Calculated properties

Q: What does r²SCAN+rVV10 give for the reaction O-H* + Hf(NMe2)4 → O-Hf(NMe2)3* + HNMe2 (Hf(NMe2)4 = tetrakis(dimethylamido)hafnium) on monoclinic ZrO2(-111), hydroxylated (4.5 bridging OH per nm²) (supercell area of 1.33 nm²) (remark: this method missed its lab check on barriers)?
A: The transition-state level, with the zero of energy at the separated reactants is -2.47 eV.

Task: estimate the HSE06 hybrid DFT result for wurtzite AlN alloyed with Zn and Ge at 16.7% and 16.7% of the cation sites, respectively (fully relaxed Al32Zn8Ge8N48 supercell, one special quasi-random structure).
Answer: static dielectric constant perpendicular to c at fixed strain 8.57 and static k value along c at fixed strain 9.72

Q: What does HSE06 on r²SCAN+rVV10 geometries give for a self-standing TiO2(100) film of 6 cationic layers derived from the bulk brookite structure (indices based on a 9.2 × 5.4 × 5.1 Å unit cell, -2% in-plane biaxial strain, no adsorbates) (remark: this method missed its lab check; the k-mesh can miss a band edge)?
A: The IE from the bulk valence band edge (two-face mean) is 8.70 eV.

Q: What does r²SCAN+rVV10 give for a C atom (bonded to H and 2 C; one of 5 alike) of intact adsorbed aniline on bare (111)-oriented copper surface (at a coverage of 1.14/nm²)?
A: The d(C–H) is 1.09 Å, the min. C-C bond distance is 1.39 Å, the upper end of the C–C bond-length range is 1.40 Å and the height above the topmost non-hydrogen atom of the adsorbate-free surface is 2.7 Å.

Q: What does r²SCAN+rVV10 give for Mg-substituted wurtzite ZnO (16.7% cation-site substitution) ((0001) layer under equibiaxial strain of -3%, one Zn40Mg8O48 special quasi-random cell, domain-wall-free polarity inversion through the h-BN-like layered structure)?
A: The switched charge density along c divided by two (Ps) is 97.6 μC/cm2, the mean anion travel with respect to the cation sublattice is 1.433 Å and the effective charge per anion over the polarisation reversal path is -1.93 e.

Q: What does harmonic transition-state theory on RPBE//rev-vdW-DF2 give for H2O(ads) → OH(ads) + H(ads) on Mo(110) at a F precoverage of 10.7 nm⁻² (A = 1.12 nm²) (remark: the layer has a lower arrangement that the search missed; the barrier may be too high, as the path starts above the reactants' lowest state)?
A: The log10 of the forward rate constant in s⁻¹ at 200 °C is 4.3, the log10 of the forward rate constant in s⁻¹ at 300 °C is 5.9, the log10 of the forward rate constant in s⁻¹ at 400 °C is 7.0 and the log10 of the reverse reaction rate per site in s⁻¹ at unit coverages and 300 °C is -2.6.

Q: What does transition-state theory on r²SCAN+rVV10 with rev-vdW-DF2's prefactor give for one Ru adatom on pristine θ-TaN(0001) with Ta termination (remark: this method missed its lab check on barriers; the program warned about an electronic state; the slab's magnetism may be an artefact)?
A: The single-path hopping rate in the most favorable direction at 25 °C is 1e+06 s⁻¹, the single-path hopping rate in the most favorable direction at 100 °C is 2e+07 s⁻¹, the single-path hopping rate in the most favorable direction at 250 °C is 5.8e+08 s⁻¹ and the single-path hopping rate in the most favorable direction at 400 °C is 3.8e+09 s⁻¹.

Task: estimate the PBE0-D3(BJ) result for the gas-phase reaction Ti(CH2SiMe3)Cl3 → TiCl3 + CH2SiMe3.
Answer: BDE at 298 K 228.6 kJ mol⁻¹ and reaction entropy ΔSr (298 K, 1 bar) 196 J/(mol K)

Q: What does ωB97M-V//r²SCAN+rVV10 give for SiHCl3 on the 2×1 reconstructed Ge(100) surface terminated by one H per dimer atom (coverage 0.78 × 10¹⁴ cm⁻², molecular state) (remark: not checked against measurements)?
A: The adsorption energy (negative if bound) is -0.42 eV.

Task: estimate the scalar-relativistic MP2 result for an isolated pair of neutral Co and Te atoms (lowest electronic state found, head-on collision, by centre-of-mass energy) (remark: not checked against measurements; less sure, as one determinant describes the pair poorly).
Answer: r_min(E = 1 eV) 1.850 Å

Task: estimate the optB88-vdW//rev-vdW-DF2 result for surface-bound TiF4 on aluminum-terminated Al3Ti(110) (remark: the same calculation in rev-vdW-DF2 missed its lab check).
Answer: adsorption energy E_ads (negative = bound) -2.48 eV and formation energy with Ti(s), HF(g) and H2(g) as reference states -8.46 eV

Q: What does HSE06 hybrid DFT give for Cu_i in α-quartz silicon dioxide (minimum-energy configuration at every charge state) (remark: energies and stresses disagree on it; not checked against measurements)?
A: The pressure coefficient of ε(+2/+1) − EV is 66 meV/GPa and the pressure coefficient of the (+2/+1) transition level relative to the conduction band, as depth below the CBM is 39 meV/GPa.

Q: What does PBEsol on r²SCAN geometries give for a primary knock-on silicon atom in Si (silicon) (#227) (struck atom bonded to 4 Si, 24.8 eV transferred, single event, 144 atoms per cell, 0 K, initial momentum along [0.29 0 -1], 44° off the direction to a bonded atom, Si lying 4.3 Å downrange at a lateral offset of 1.4 Å) (remark: not checked against measurements)?
A: The trajectory's peak potential energy above that of the defect-free crystal is 16.73 eV.

Q: What does r2SCAN meta-GGA give for a Zn atom (bonded to 4 O; 3.76 Å from the defect) at an O vacancy holding one H (charge +1; as H on metal; the missing O was bonded to 3 In and 1 Zn; nearest metals Zn at 1.8 Å, In at 2.1 Å, In at 2.4 Å, In at 2.5 Å and Ga at 3.6 Å) in amorphous InGaZnO4 (a-InGaZnO4) (remark: such values missed their lab check; a learned potential made the glass)?
A: The C_Q (e²qQ/h) of ⁶⁷Zn is 18.2 MHz and the EFG asymmetry parameter η is 0.30.

Task: estimate the scalar-relativistic CCSD(T) result for an isolated pair of neutral Mg and P atoms (lowest electronic state found, relative to the separate atoms) (remark: not checked against measurements).
Answer: interaction energy at a separation of 0.9 Å 70.43 eV, interaction energy at a separation of 1 Å 48.10 eV, interaction energy at a separation of 1.1 Å 33.96 eV, interaction energy at a separation of 1.2 Å 24.48 eV, interaction energy at a separation of 1.3 Å 17.76 eV and interaction energy at a separation of 1.4 Å 12.81 eV

Q: What does ωB97M-V//ωB97X-D3(BJ) give for gaseous TiH2 (name: titanium dihydride) (remark: not checked against measurements; a ground state's spin is unsure)?
A: The EA (adiabatic) is 0.54 eV.